First-principles data

According to DFT (LDA), the L12 Al$_{3}$Sc Σ5 (310)[001] symmetric tilt boundary with Ti replacing Al (solute coverage 0.95 atoms/nm²) (remark: the functionals differ on the solute's moment) has a local magnetic moment on the Ti solute of 0.00 μB.
At the DFT (LDA) level, the Ti-doped Σ13 (510)[001] symmetric tilt GB in fcc Cu (solute in place of Cu, solute density per area 1.02 nm⁻²) (remark: the functionals differ on the solute's moment) shows a local magnetic moment on the Ti solute of 0.00 μB.